DFT results

crystal & space group & case & method & remark & result & observed \\
\hline
Ce$_{2}$Cu$_{2}$Cd & Immm & - & PET-OMat-S (machine-learned potential) & - & E$_{form}$ -0.13 eV per atom & - \\
WAu$_{8}$ & I4/mmm & - & MACE-MPA-0 (machine-learned potential) & doubtful: it relaxed to a cell whose proportions differ from the given one's by over 8% & E$_{form}$ 0.23 eV per atom & - \\
Ba$_{3}$Mg$_{3}$In$_{2}$Ga & P$\bar{6}$2m & (11$\bar{2}$0) biaxial strain, ε$_{∥}$ = +3%, ε$_{⊥}$ = 0 & DFT-PBEsol & - & calculated VBM–CBM gap 0.00 eV & - \\
Pt2Cu3Ga2 & R3m & +3% uniaxial strain along [0001] & WC & - & density of states within about 0.2 eV of the Fermi energy 0.410 states/eV per atom & - \\
KMnCl3 & Pm-3m & at 1 GPa & PBEsol+DMFT & - & maximum dynamically screened moment of a d shell in the paramagnetic state 4.843 Bohr magnetons; largest instantaneous d-shell magnetic moment 4.859 Bohr magnetons & - \\
YZrCo$_{2}$ & P4/mmm & - & DFT (r2SCAN) & - & density of states within about 0.2 eV of the Fermi energy 0.452 states/eV per atom; Fermi velocity averaged over the Fermi surface 5.253 10⁵ m/s; DOS spin polarization near E$_{F}$ 44.58 %; maximum local spin moment 1.342 Bohr magnetons; modulus of rigidity (Hill average) 62.10 GPa; VRH Young's modulus 155.3 GPa & - \\
hexagonal lanthanum(III) oxide & - & -2% isotropic strain within the (11$\bar{2}$0) plane & PBE0@PBE & - & calculated VBM–CBM gap 6.32 eV & unstrained La2O3 (P-3m1): band gap 6.0 eV (indirect, approximate) \\
ScInBr6 & Fm-3m & - & PET-MAD-S 1.6+D3(BJ) (machine-learned potential) & - & modulus of rigidity (Hill average) 15.49 GPa; VRH Young's modulus 40.72 GPa; C$_{11}$ 78.59 GPa; C$_{12}$ 15.50 GPa; C$_{44}$ 9.21 GPa; polycrystalline Poisson's ratio ν (Hill average) 0.314 & - \\
A15 V$_{3}$Co & - & uniaxial [110] strain of +3%, laterally clamped & PET-OMat-S (machine-learned potential) & - & strain energy per atom 10.80 meV/atom; uniaxial stress σ (positive in tension) 9.071 GPa & - \\
ZrSiC$_{2}$ & P3m1 & (0001) biaxial strain, ε$_{∥}$ = +2%, ε$_{⊥}$ = 0 & DFT-PBEsol & - & average distance from each atom to its closest neighbor 1.993 angstrom; shortest Zr nearest-neighbour distance 2.116 angstrom; longest Zr–X distance (X = first-shell neighbor) 2.263 angstrom & - \\
ReNiSn & P$\bar{4}$3m & external pressure of 20 GPa & DFT (r2SCAN) & - & power reflection coefficient at 589 nm 55.42 %; real part of the complex refractive index at 589 nm 3.845; imaginary part of the refractive index at 589 nm 3.321; real part of the complex refractive index at 193 nm 1.696; imaginary part of the refractive index at 193 nm 2.291 & - \\
SnGeBi$_{4}$Se$_{8}$ & - & two-dimensional structure & vdW-DF3-opt2 & doubtful: it includes the strain energy of another functional's geometry & E$_{form}$ -0.31 eV per atom & - \\
HfTi$_{3}$Se$_{8}$ & C2/m & +1.5% isotropic strain within the (001) plane & rev-vdW-DF2 & doubtful: the average over energy may be far from the value at the Fermi level itself, and can even change the other way & density of states within about 0.4 eV of the Fermi energy 0.299 states/eV per atom & - \\
NdIr2Cd & Pmma & on the lattice of NdCo2Cd & PBEsol+SOC & - & density of states within about 0.2 eV of the Fermi energy 0.740 states/eV per atom & - \\
UCuP$_{2}$ & P4/nmm & - & DFT-PBEsol & - & polycrystalline transverse sound velocity 2.595 km s⁻¹; Θ$_{D}$ (elastic) 343.0 K & - \\
Ag$_{2}$B$_{2}$SSe$_{3}$ & P1 & P1-ordered, unlike-pair fraction 42% & PET-OMat-S (machine-learned potential) & - & ΔE relative to the C2 ordered structure (50% unlike pairs) 2.299 meV/atom & - \\
HfPd2O6 & P-31m & - & vdW-DF & - & C$_{13}$ 143.1 GPa; C$_{33}$ 205.8 GPa; C$_{44}$ 122.4 GPa; polycrystalline Poisson's ratio ν (Hill average) 0.294; longitudinal wave velocity of the polycrystalline aggregate 6.239 km s⁻¹; polycrystalline transverse sound velocity 3.372 km s⁻¹ & - \\
Se3Te2 & Cc & - & rev-vdW-DF2 & - & hole effective mass (harmonic mean over directions) 0.844 mₑ & - \\
Mo$_{3}$Pt$_{12}$Al & P4/mmm & cell parameters taken from Cr$_{3}$Pt$_{12}$Al & HISS & - & density of states within about 0.4 eV of the Fermi energy 0.404 states/eV per atom; DOS spin polarization near E$_{F}$ 46.35 %; maximum local spin moment 1.909 Bohr magnetons & - \\
NiIn5 & P4/mmm & - & DFT (LDA) & - & density of states within about 0.2 eV of the Fermi energy 0.545 states/eV per atom & - \\
KCr$_{2}$F$_{7}$ & Cmmm & - & DFT (r2SCAN) & not the ground state & maximum local spin moment 2.563 Bohr magnetons & - \\
SrPdNi4 & P-6m2 & - & PET-OMat-S (machine-learned potential) & - & V/N 15.4 Å^3/atom & - \\
W$_{3}$S$_{2}$Se$_{2}$Te$_{2}$ & P3m1 & P3m1-ordered, unlike-pair fraction 4% & DFT (LDA) & doubtful: it includes the strain energy of another functional's geometry & ΔE relative to the P3m1 ordered structure (0% unlike pairs) -3.440 meV/atom & - \\
Na2ScBiSe2S2 & P2/m & +1.5% biaxial strain in the (001) plane, other dimensions held & LAK & doubtful & electron effective mass m* 0.90 mₑ & - \\
Cu6SnWSe8 & F-43m & - & DFT (r2SCAN) & - & hole effective mass (harmonic mean over directions) 0.267 mₑ & - \\
Ag$_{5}$Au$_{2}$ & C2/m & - & DFT-PBEsol & - & V/N 16.7 Å^3/atom & - \\
InTeF & P$\bar{1}$ & - & HSE06+D3(BJ) & - & calculated E$_{g}$^dir 1.734 eV & - \\
C4H3IN2 & Pnma & - & PBEsol+D3(BJ) & - & hole effective mass (harmonic mean over directions) 1.861 mₑ & - \\
BAlPSb & P$\bar{4}$m2 & - & TASK & - & calculated VBM–CBM gap 0.00 eV & - \\
ScPt$_{5}$As & P4/mmm & - & DFT-PBEsol & - & density of states within about 0.2 eV of the Fermi energy 0.210 states/eV per atom; modulus of rigidity (Hill average) 82.06 GPa; VRH Young's modulus 218.6 GPa; C$_{11}$ 309.9 GPa; C$_{12}$ 176.9 GPa; C$_{13}$ 169.8 GPa & - \\
Ta$_{3}$W$_{2}$CN$_{4}$ & P3m1 & - & rVV10 & - & E$_{form}$ -0.68 eV per atom & - \\
Nb$_{6}$FeBi$_{2}$ & P$\bar{6}$2m & -1.5% isotropic strain within the (11$\bar{2}$0) plane & DFT (r2SCAN) & - & calculated VBM–CBM gap 0.00 eV & - \\